DFT results

Ga1 Zn1 Zr1 (P-6m2) by DFT-r2SCAN → zirconium 4d occupation number per atom 3.4, centroid of the occupied Zr 4d PDOS (EF = 0) -2.07 eV, zinc 3d occupation number per atom 9.9, centroid of the occupied Zn 3d PDOS (EF = 0) -7.69 eV, gallium 4s occupation number per atom 1.2, centroid of the occupied Ga 4s PDOS (EF = 0) -7.27 eV
C20H14CuO10 (P-1) by r²SCAN+rVV10 → distance between the nearest hydrogen and oxygen atoms 0.99 angstrom, distance between the nearest hydrogen and carbon atoms 1.08 angstrom, distance between the nearest carbon and oxygen atoms 1.22 angstrom, NN C–C separation 1.36 angstrom, distance between the nearest copper and oxygen atoms 1.94 angstrom
Cu1 Hf1 Rh1 Sc1 (F-43m) by DFT-r2SCAN → C_abs/V of a small sphere in water (400–700 nm) 21 μm²/μm³, C_abs/V of a small sphere in water (700–1350 nm) 8.3 μm²/μm³
C8H4F3NO3 (Pnma) by r²SCAN+rVV10 → distance between the nearest carbon and hydrogen atoms 1.08 angstrom, distance between the nearest carbon and oxygen atoms 1.21 angstrom, distance between the nearest oxygen and nitrogen atoms 1.22 angstrom, distance between the nearest carbon and fluorine atoms 1.32 angstrom, NN C–C separation 1.38 angstrom
Cu1 Hf2 Li3 Se6 (C2/m) by DFT-r2SCAN → electron effective mass 0.66 mₑ
Fe5Ni2 (I4/mmm) by DFT-r2SCAN → net spin moment 2.16 μB per atom
Ra3SeS2 (P-3m1) by r²SCAN+rVV10 → selenium 4p occupation number per atom 5.5, centre of gravity of the occupied Se 4p states with respect to the top of the valence band -0.52 eV, sulfur 3p occupation number per atom 5.5, centre of gravity of the occupied S 3p states with respect to the top of the valence band -0.76 eV
FeP2O7 (P-1) by DFT-HSE06 → max abs(m) in Fe atomic spheres 4.07 μ_B, max abs(m) in O atomic spheres 0.56 μ_B
BaGaSb (P3m1) by DFT-HSE06 → computed band gap Eg 0.39 eV
S6 Sb1 Sc2 Tl3 (C2/m) by DFT-r2SCAN → electron effective mass 0.29 mₑ
Ge2 Pd1 Pt1 (Pmn21) by DFT-r2SCAN → R(450 nm) 52 %, R(550 nm) 55 %, R(633 nm) 53 %, R(650 nm) 53 %
Hf4GaC2P (P-6m2) by DFT-r2SCAN → C11 315 GPa, C12 82.0 GPa, C13 99.6 GPa, C33 298 GPa, C44 127 GPa
Pb1 Pd6 Sc1 (P4/mmm) by DFT-r2SCAN → imaginary part of the interband dielectric function at 3 eV 14, imaginary part of the interband dielectric function at 5 eV 7.4
In5 Ir1 Y1 (P4/mmm) by DFT-r2SCAN → average interband ε₂ between 800 and 2500 nm 31
Ni2 Sn2 Y1 (I4/mmm) by DFT-r2SCAN → average volume of yttrium atoms by Bader partitioning 17.2 Å³, average volume of nickel atoms by Bader partitioning 16.2 Å³, average volume of tin atoms by Bader partitioning 24.0 Å³
Al1 Ba1 Te4 Y1 (P21/m) by r²SCAN+rVV10 shifted to the HSE06 gap → computed optical absorption onset relative to Eg 0.96 eV, lowest photon energy with direct absorption coefficient α_dir ≥ 10 μm⁻¹ 2.88 eV, α_direct at λ = 589 nm 0.24 per μm, limiting efficiency of a 0.5-micrometre-thick solar cell based on the direct absorption spectrum 10.1 %
YBi2WO8 (Cmmm) by DFT-r2SCAN → C44 65.5 GPa, C55 34.2 GPa, C66 17.8 GPa
F6 Os1 Sr1 (P-1) by DFT-r2SCAN → E_above_hull 0.0 meV atom⁻¹, cohesion energy 4.69 eV atom⁻¹, theoretical density 6.27 g/cm³, heat of formation with spin-orbit effects included -2.801 eV atom⁻¹
Au1 Pd1 Sb4 (P21/c) by DFT-r2SCAN → G-modulus 38.2 GPa, Young's modulus (Y) 100 GPa, ν 0.31, theoretical density 9.03 g/cm³, bulk modulus under hydrostatic loading 87.4 GPa, universal anisotropic index 0.44
C16H13ClOS (Cc) by r²SCAN+rVV10 → sulfur 3p occupation number per atom 3.8, centre of gravity of the occupied S 3p states with respect to the top of the valence band -3.07 eV, chlorine 3p occupation number per atom 5.1, centre of gravity of the occupied Cl 3p states with respect to the top of the valence band -4.10 eV
B2 Ca2 Pd7 Sr1 (R-3m) by DFT-r2SCAN → ρ × λ (worst axis) 40.6 ×10⁻¹⁶ Ω m²
Rb3UI2Br6 (C2/m) by r²SCAN+U → effective hole mass parallel to b 3.6 mₑ, hole effective mass mh* at 3° from [001] 8.6 mₑ, hole effective mass at 3° from the a* axis 30 mₑ
Rb2NaNi2F7 (I4/mmm) by r²SCAN+U → electron effective mass for density of states calculations 8.1 mₑ, effective conduction band density of states (300 K) 5.7e+20 per cm³, energy separation to the next conduction band of the same spin 0.00 eV, valence-band density-of-states effective mass 34 mₑ, valence band effective density of states Nv at 300 K 5.1e+21 per cm³, ΔE to next VB (same spin) 0.00 eV
ScCoCuIn (F-43m) by DFT-r2SCAN → max. atomic-sphere spin moment ms 1.71 μ_B
Mg3Pt12Si (P4/mmm) by DFT-r2SCAN → R(450 nm) 63 %, R(550 nm) 64 %, R(633 nm) 62 %, R(650 nm) 61 %
Ir1 Mg6 Pt5 (Cmmm) by DFT-r2SCAN → real part of the relative permittivity at 633 nm -12, imaginary permittivity ε″ at 633 nm 17
YSc2Zn2 (P4/mbm) by DFT-r2SCAN → average volume of yttrium atoms by Bader partitioning 21.5 Å³, average volume of scandium atoms by Bader partitioning 14.2 Å³, average volume of zinc atoms by Bader partitioning 29.4 Å³
O7 S2 Sr1 (P-1) by DFT-r2SCAN → C24 -8.4 GPa, C25 4.7 GPa, C26 -6.1 GPa, C34 -6.5 GPa, C35 -0.9 GPa, C36 -9.9 GPa
B4 Os1 Tb1 (Pbam) by DFT-r2SCAN → C44 175 GPa, C55 188 GPa, C66 229 GPa
Ac1 Mg2 N4 Nb1 (Pmn21) by r²SCAN shifted to the HSE06 gap → RI (long-wavelength limit) 2.37, electronic dielectric constant 5.62, real refractive index (589 nm) 2.47, Δn (long-wavelength limit) 0.057, refractive-index anisotropy at 589 nm 0.063, Abbe number (νd) 18
Al1 Ba1 Zn2 (Cmcm) by DFT-r2SCAN → enthalpy of formation -0.23 eV atom⁻¹
C13H15ClN2O (P21) by DFT-HSE06 → computed band gap Eg 3.47 eV